Simulation summary

According to DD-PBE0 on HSE06 geometries, C(O)-C(O) in polar orthorhombic hafnia (Pca2_1) (charge +1, spin 1/2, on the O site with 4 Hf at a mean 2.18 Å and the O site with 4 Hf at a mean 2.18 Å, about C1 symmetry, nucleus: Hf with 5 O at 2.03 to 2.22 Å and 2 C at 2.23 to 2.26 Å, 2.23 Å from the atom with the most spin) (remark: hardly checked against measurements for such a metal; the electron may be partly the host's own; the orbital term is left out, and may be large; the isotropic part lacks core polarization) has an isotropic hyperfine coupling constant of ¹⁷⁷Hf of -25.5 MHz and a ¹⁷⁷Hf anisotropic hyperfine parameter b (A∥ = a + 2b) of 9.53 MHz.